crystal  symmetry  functional  result
Cs₃Hg₂PaSe₆  C2/m, no. 12  r²SCAN+rVV10  normalized first moment of the occupied Pa 5f projected density of states about the VBM -0.76 eV; Se 4p orbital occupancy per atom 4.8; normalized first moment of the occupied Se 4p projected density of states about the VBM -1.41 eV
CeAg₃Br₇  Cm, no. 8  r²SCAN+rVV10  normalized first moment of the occupied Br 4p projected density of states about the VBM -2.57 eV